- diffusion of the Co self-interstitial along the Σ11 (113)[1-10] symmetric tilt grain boundary in fluorite CoSi2: RPBE (remark: not checked against measurements; a path might leave an antisite behind; may depend on the cell's width) ΔEm ([33-2]) 2.49 eV, minimum migration barrier over directions, relative to the bulk value -0.44 eV, migration barrier in the easiest direction minus the bulk's, plus the segregation energy -0.37 eV